Simulation summary

## bare (0001) face of beta-Si3N4, surface Si atom (bonded to 3 N, and to O of the adsorbate; 0.2 Å below the adsorbate-free surface's top heavy atom) beside reacted AlMe2(OiPr) (split into Al (on N), 2 × CH3 (on Si) and C3H7O (on Si)), adsorbate coverage of 0.67 per nm²
r2SCAN ΔSCF on r2SCAN+rVV10 geometries results
remark: its lab check passed, but had no case like this; the surface is metastable, as it has a lower form; other products may be lower
binding energy E_b of the silicon 2p3/2 level with respect to the vacuum level of the surface without adsorbates (calibrated to one measured line): 107.55 eV
ΔE_B(Si 2p3/2) relative to the substrate line: 0.74 eV
Si 2p3/2 initial-state shift vs. the substrate line: 0.61 eV
final-state relaxation term in BE(Si 2p3/2) − BE(substrate Si 2p3/2): 0.13 eV

## clean Si(100)-p(2×2) with buckled dimers, surface Si atom (bonded to 3 Si, and to N of the adsorbate; 0.3 Å below the adsorbate-free surface's top heavy atom; one of 2 alike) beside intact adsorbed Ta(NtBu)(NEt2)3, adsorbate coverage of 0.42 per nm²
PBEsol ΔSCF on r2SCAN+rVV10 geometries results
remark: its lab check passed, but had no case like this; at best metastable, as a reacted form is lower
binding energy E_b of the silicon 2p3/2 level with respect to the vacuum level of the surface without adsorbates (calibrated to one measured line): 104.74 eV
ΔE_B(Si 2p3/2) relative to the substrate line: 0.40 eV

## pristine C54 TiSi2(001), surface Si atom (bonded to 4 Ti and 3 Si, and to N of the adsorbate; 0.1 Å below the adsorbate-free surface's top heavy atom) beside intact adsorbed NH, adsorbate coverage of 0.64 per nm²
PBEsol ΔSCF on r2SCAN+rVV10 geometries results
remark: its lab check passed, but had no case like this; the thin slab distorts; the surface is metastable, as it has a lower form
binding energy of the Si 2p3/2 photoemission line (zero at the Fermi level, calibrated using one measured line): 99.96 eV
ΔE_B(Si 2p3/2) relative to the substrate line: 0.80 eV

## (OH + H)/Si0.5Ge0.5(100) (Si–OH and Ge–H on each dimer, alternate sides of the row), surface Si atom (bonded to O, Si and Ge, and to C of the adsorbate; 1.5 Å below the adsorbate-free surface's top heavy atom) beside reacted CO (inserted into a surface Ge-Si bond), adsorbate coverage of 0.82 per nm²
r2SCAN ΔSCF on r2SCAN+rVV10 geometries results
remark: one random arrangement of the alloy; other products may be lower
binding energy E_b of the silicon 2p3/2 level with respect to the vacuum level of the surface without adsorbates (calibrated to one measured line): 104.49 eV
ΔE_B(Si 2p3/2) relative to the substrate line: 0.85 eV
Si 2p3/2 initial-state shift vs. the substrate line: 0.32 eV
final-state relaxation term in BE(Si 2p3/2) − BE(substrate Si 2p3/2): 0.53 eV

## amorphous SiO2 slab with 2.1 –OSiMe3/nm² and 2.1 OH/nm² on its surface, surface Si atom (bonded to O and 2 C, and to O of the adsorbate; 1.8 Å below the adsorbate-free surface's top heavy atom) beside reacted MeCHO (turned into C3H7O (with CH3 from the slab, on Si)), adsorbate coverage of 0.69 per nm²
HSE06 ΔSCF on r2SCAN+rVV10 geometries results
remark: its lab check passed, but had no case like this; one small patch, and a learned potential made the glass; the surface is metastable, as it has a lower form; other products may be lower
binding energy E_b of the silicon 2p3/2 level with respect to the vacuum level of the surface without adsorbates (calibrated to one measured line): 106.20 eV
ΔE_B(Si 2p3/2) relative to the substrate line: -2.22 eV

## bare CoSi2(111), ending in a Si-Co-Si trilayer, surface Si atom (bonded to 4 Co and Si, and to Ti of the adsorbate; 1.5 Å below the adsorbate-free surface's top heavy atom) beside reacted TiBr4 (split into Br3Ti (on Co and Si) and Br (on Co and Si)), coverage 0.91 per nm²
r2SCAN ΔSCF on r2SCAN+rVV10 geometries results
remark: its lab check passed, but had no case like this; other products may be lower
binding energy of the Si 2p3/2 photoemission line (zero at the Fermi level, calibrated using one measured line): 99.53 eV
ΔE_B(Si 2p3/2) relative to the substrate line: 0.14 eV
Si 2p3/2 initial-state shift vs. the substrate line: 0.15 eV
final-state relaxation term in BE(Si 2p3/2) − BE(substrate Si 2p3/2): -0.01 eV